Simulation summary

orthorhombic lanthanum bismuth telluride (La3Bi2Te) [Immm, #71]
functional: DFT-LDA
density of states within about 0.2 eV of the Fermi energy: 0.347 states/eV per atom

monoclinic RhPO5 [C2/c, #15], neutral vacancy on the O sublattice (V_O) (site 2 of 3), 28-atom cell
functional: r2SCAN meta-GGA
average outward breathing displacement of the defect's nearest neighbours: 1.307 angstrom
max. displacement of host atoms: 1.338 angstrom

trigonal Mo2STe3 [P3m1, #156], neutral vacancy on the Mo sublattice (V_Mo) (site 4 of 4), 36-atom cell, from the pure elements
functional: TM
remark: doubtful: it includes the strain energy of another functional's geometry
E_form: 3.7 eV

rutile HfO2 [P42/mnm, #136], (001)-oriented surface, 6.4 Å film
functional: DFT (PBEsol)
surface formation energy: 1.7 J/m^2

Hf2SnS6, neutral S vacancy in a sheet, 36-atom cell
functional: r2SCAN meta-GGA
remark: doubtful
ionization potential: 6.5 eV

orthorhombic intermetallic CrIr2 [Cmcm, #63], (001)-oriented surface, 8.5 Å film
functional: HSE06 hybrid DFT
theoretical bandgap energy: 0.0 eV

Sc5RuPd4 [P4/mmm], neutral Pd vacancy (site 2 of 2), 40-atom cell, from the pure elements
functional: PET-MAD-S 1.6 (machine-learned potential)
E_form: 2.5 eV

orthorhombic intermetallic IrRh3 [Pmmm, #47], (110)-oriented surface, 6.6 Å film
functional: HSE06 hybrid DFT
remark: doubtful: it includes the strain energy of another functional's geometry
surface formation energy: 2.3 J/m^2